Simulation summary

When KNiFe(PO₄)₂ (P2₁/c) is calculated with r²SCAN+U, the nearest neighbours (P–O) is 1.52 Å, the nearest neighbours (Fe–O) is 1.91 Å, the nearest neighbours (Ni–O) is 2.02 Å and the nearest neighbours (K–O) is 2.74 Å.
When MnCo₅Ga₄ (P4/mmm) is calculated with r²SCAN, the nearest neighbours (Co–Ga) is 2.45 Å and the nearest neighbours (Mn–Co) is 2.49 Å.
When K₂CdFeO₄ (I4̄) is calculated with r²SCAN+U, the nearest neighbours (Fe–O) is 1.80 Å, the nearest neighbours (Cd–O) is 2.18 Å and the nearest neighbours (K–O) is 2.67 Å.
When Mg₃AsN (R3̄c) is calculated with r²SCAN, the nearest neighbours (Mg–N) is 2.11 Å and the nearest neighbours (Mg–As) is 2.82 Å.
We ran r²SCAN on HoYAc2O6 (P21/c) and found that its nearest neighbours (Ho–O) is 2.24 Å, its nearest neighbours (Y–O) is 2.25 Å and its nearest neighbours (Ac–O) is 2.47 Å.
When Sr8RhAu2 (C2/m) is calculated with r²SCAN, the nearest neighbours (Sr–Rh) is 2.91 Å and the nearest neighbours (Sr–Au) is 3.16 Å.
We ran r²SCAN+rVV10 on C₉H₁₀N₂OS (P2₁) and found that its nearest neighbours (C–H) is 1.08 Å, its nearest neighbours (C–N) is 1.17 Å, its nearest neighbours (C–C) is 1.38 Å and its nearest neighbours (O–S) is 1.46 Å.
When K3YBi2Te6 (C2/m) is calculated with r²SCAN+rVV10, the nearest neighbours (Y–Te) is 3.11 Å, the nearest neighbours (Bi–Te) is 3.15 Å and the nearest neighbours (K–Te) is 3.49 Å.
When Y₃Zn (P4/mmm) is calculated with r²SCAN, the nearest neighbours (Y–Zn) is 3.08 Å and the nearest neighbours (Y–Y) is 3.50 Å.
We ran r²SCAN on Na₂MnGe₂S₆ (Cc) and found that its nearest neighbours (Ge–S) is 2.16 Å, its nearest neighbours (Mn–S) is 2.41 Å and its nearest neighbours (Na–S) is 2.81 Å.
We ran r²SCAN+U on Ag4FeF8 (C2/m) and found that its nearest neighbours (Fe–F) is 1.93 Å and its nearest neighbours (Ag–F) is 2.23 Å.
When BaV6Se8 (R-3) is calculated with r²SCAN, the nearest neighbours (V–Se) is 2.44 Å and the nearest neighbours (Ba–Se) is 3.09 Å.
We ran r²SCAN on Ta₆CoRh₅ (Immm) and found that its nearest neighbours (Ta–Co) is 2.73 Å and its nearest neighbours (Ta–Rh) is 2.73 Å.
We ran r²SCAN on RuIr4 (I4/m) and found that its nearest neighbours (Ir–Ir) is 2.69 Å and its nearest neighbours (Ru–Ir) is 2.70 Å.
When RbPbNpCl₆ (P3̄1c) is calculated with r²SCAN+U, the nearest neighbours (Np–Cl) is 2.76 Å, the nearest neighbours (Pb–Cl) is 2.90 Å and the nearest neighbours (Rb–Cl) is 3.33 Å.
When Ba₃Rh₄Ge₄ (I4̄3m) is calculated with r²SCAN, the nearest neighbours (Rh–Ge) is 2.51 Å and the nearest neighbours (Ba–Ge) is 3.23 Å.